Computed values

1. monoclinic ZrO2 (No. 14), Sr_{Zr}-Ge_{Zr} associate, charge -1, spin 1/2, about C1 symmetry, nucleus: O with 3 Zr at 2.05 to 2.18 Å, 2.72 Å from the atom with the most spin: HSE06 (remark: this charge is never the stable one; the sign means little, as η is near 1) ¹⁷O quadrupole coupling constant -0.68 MHz, ηQ 0.98
2. HfSiO4 (I41/amd), B on Si's site next to Si on Hf's site, charge 0, spin 1/2, about C1 symmetry, nucleus: O with 2 Si at 1.67 to 1.86 Å and 1 Hf at 2.24 Å, 2.48 Å from the atom with the most spin: r²SCAN on HSE06 geometries (remark: a lower, rearranged state exists) ¹⁷O quadrupole coupling constant 4.15 MHz, ∫(ρ↑ − ρ↓) dV over the atom's Voronoi cell 0.041 electrons
3. corundum (Al2O3), Zn_{Al}-C_{O} associate, charge +2, spin 1/2, about C1 symmetry, nucleus: O with 4 Al at 1.84 to 1.97 Å, 2.62 Å from the atom with the most spin: r²SCAN on HSE06 geometries ¹⁷O quadrupole coupling constant 2.12 MHz, ∫(ρ↑ − ρ↓) dV over the atom's Voronoi cell 0.028 electrons
4. monoclinic HfO2 (No. 14), W_{Hf}-Si_{Hf} associate, charge +1, spin 1/2, about C1 symmetry, nucleus: O with 1 W at 1.91 Å and 2 Hf at 2.23 to 2.28 Å, 1.91 Å from the atom with the most spin: r²SCAN on HSE06 geometries ¹⁷O quadrupole coupling constant 2.09 MHz, ∫(ρ↑ − ρ↓) dV over the atom's Voronoi cell 0.024 electrons